Computed values

Crystal & Symmetry & Functional & Result \\
\hline
BaSr2Al & P4/mmm & r²SCAN & Ba-site Vzz -6.66 ×10²¹ V/m²; asymmetry parameter of the electric field gradient at Ba 0.00; magnitude of e²qQ/h at the Ba site 38.0 MHz; position of the highest-frequency peak in the barium NQR spectrum 19.0 MHz; Al-site Vzz -1.10 ×10²¹ V/m²; asymmetry parameter of the electric field gradient at Al 0.00 \\
Ba2Ag4SnSb3 & P-4m2 & r²SCAN+rVV10 & Ba-site Vzz 3.45 ×10²¹ V/m²; asymmetry parameter of the electric field gradient at Ba 0.41; magnitude of e²qQ/h at the Ba site 19.7 MHz; position of the highest-frequency peak in the barium NQR spectrum 10.1 MHz; Sn-site Vzz -26.9 ×10²¹ V/m²; asymmetry parameter of the electric field gradient at Sn 0.00 \\